Simulation summary

Crystal, Case, Functional, Remark, "Vacancy formation energy (relative to O2 at 0 K, uncorrected) [eV]"
Pt(111)/Pca2_1-Hf₀.₅Zr₀.₅O₂(111)/Pt(111) junction in short circuit, "6 cation planes thick, ordered alloy, fcc Pt strained to fit the film, abrupt single-domain model, polarization counted from cubic fluorite, polarized from bottom to top, with one O vacancy just under cation plane 3 from the bottom (by its place in the cubic fluorite), on a site that is threefold in the bulk, one per 45 Å², neutral cell", LDA on r2SCAN+rVV10 geometries, not checked against measurements; an electrode reconstructed; includes a local reversal of the film's polarization; the defect may be spread over several sites; includes a change in the film far from the defect; includes a slide or shear of the stack; includes the electrode's rearranging, 4.12